Computed values

| crystal | symmetry | system | functional | remark | result |
|---|---|---|---|---|---|
| La3YRu4Pb4Si4 | Cm | - | GGA-PBEsol | - | computed band gap 0.0 eV |
| Hf2Zr3Se10 | P-1 | S substituting for Se (site 3 of 5), 1 in 20 | rVV10 | - | substitution energy -0.6 eV |
| Mg4N2HF | Imma | - | PET-MAD-S 1.6 (machine-learned potential) | - | formation energy -1.3 eV/atom |
| SnGe3Si3 | Cm | - | HISS | - | computed widest gap near the Fermi level 0.654 eV; computed gap between filled and empty levels 0.654 eV |
| W2SeTe3 | Pmc21 | 2D sheet, 1 layer thick | r²SCAN+rVV10 | - | computed band gap 1.3 eV |
| MgSnFeF6 | C2 | (100) facet, 10.5 Å thick layer | r²SCAN | - | surface energy 0.4 J/m2 |
| Zr6B2CS3 | C2/m | (100) surface, 15.0 Å film | r²SCAN | - | mean distance to the nearest neighbour 2.406 Å; distance between the film's outermost nuclei 13.10 Å; shortest distance between two atoms 2.255 Å |
| Hf5MnRh4 | P4/mmm | (110) facet, 9.0 Å thick layer | DFT-LDA | doubtful: it includes the strain energy of another functional's geometry | surface energy 2.2 J/m2 |
| LiSrAs | Pnma | (010) surface, 6.7 Å film | r²SCAN+rVV10 | - | surface energy 0.8 J/m2 |
| CaIrGaSn | Cmc21 | - | r²SCAN | - | volume 21 Å³/atom |
| ScHfGa6 | P4/mmm | neutral point defect V_{Sc}, 32-atom simulation cell | HSE | - | density of states within about 0.4 eV of the Fermi level 0.296 states/eV per atom |
| MoRu3Al2 | P4/mmm | point defect Zn_{Al}, 1 of 8 replaced | AM05 | - | density of states within about 0.4 eV of the Fermi level 0.684 states/eV per atom |